{"formula": "titanium monohydride (TiH)", "sg": "P-42m, #111", "xc": "r2SCAN", "V/N [Å³ per atom]": 10}
{"formula": "M'-type dysprosium tantalate", "xc": "r2SCAN, averaged at 300 K", "mean hole effective mass mh* [m_e]": 2.24}
{"formula": "K2Cu2TiSe4", "sg": "Cm", "xc": "PBE", "formation energy [eV atom⁻¹]": -0.9}
{"formula": "Rh3CeB2", "sg": "P6/mmm, #191", "xc": "r2SCAN", "remark": "the magnetic order is undecided", "magnetic moment [μ_B/atom]": 0.2, "observed": "saturation moment per atom 0.07 μB (magnetization measurement)"}